AlAg3 [C2/m], (100)-oriented surface, slab thickness = 10.0 Å; r²SCAN; surface energy σ 1.11 J m⁻²
Hg3Zn2Te5 [C2], (100) surface, 5.0 Å film; r2SCAN+D3(BJ); surface energy σ 0.42 J m⁻²
Zr5Ru4Ni [P4/mmm], (110) surface, 4.5 Å film; LDA (remark: doubtful: it includes the strain energy of another functional's geometry); surface energy σ 2.17 J m⁻²
GaCoMo [I4mm], (100)-oriented surface, slab thickness = 11.0 Å; r²SCAN; surface energy σ 2.52 J m⁻²
Ag8Al [I4/mmm], (001) surface, 4.1 Å film; HISS (remark: doubtful: it includes the strain energy of another functional's geometry); surface energy σ 0.94 J m⁻²
Al2LaC2 [P-3m1], (10-11)-oriented surface, slab thickness = 5.5 Å; vdW-DF3-opt1 (remark: doubtful: it includes the strain energy of another functional's geometry); surface energy σ 1.47 J m⁻²
CsC2N5 [C2/c], (001)-oriented surface, slab thickness = 6.0 Å; r2SCAN+SOC (remark: doubtful: it includes the strain energy of another functional's geometry); surface energy σ 0.08 J m⁻²
Ta8Sn [I4/mmm], (100) surface, 4.9 Å film; GGA-PBEsol; surface energy σ 3.15 J m⁻²
CoIr [I4_1/amd], (001)-oriented surface, slab thickness = 5.6 Å; GGA-PBEsol; surface energy σ 3.43 J m⁻²
LaIrIn2 [Cmcm], (001) surface, 12.2 Å film; rev-vdW-DF2 (remark: doubtful: it includes the strain energy of another functional's geometry); surface energy σ 1.18 J m⁻²
SnCoTi4 [P4/mcc], (101)-oriented surface, slab thickness = 6.0 Å; r²SCAN; surface energy σ 1.59 J m⁻²
rock-salt AgF [Fm-3m], (001)-oriented surface, slab thickness = 4.9 Å; LDA (remark: doubtful: it includes the strain energy of another functional's geometry); surface energy σ 0.47 J m⁻²
Al3NiTi2 [P6_3/mmc], (10-10)-oriented surface, slab thickness = 8.8 Å; HSE06 (remark: doubtful: it includes the strain energy of another functional's geometry); surface energy σ 1.83 J m⁻²
alpha-NiS, (10-10)-oriented surface, slab thickness = 5.9 Å; PET-MAD-S 1.6 (machine-learned potential); surface energy σ 0.38 J m⁻²
WK3S4 [I-43m], (001)-oriented surface, slab thickness = 15.2 Å; r²SCAN; surface energy σ 0.26 J m⁻²
CaSc4Ni5 [P4/mmm], (110) surface, 9.0 Å film; GGA-PBEsol; surface energy σ 1.30 J m⁻²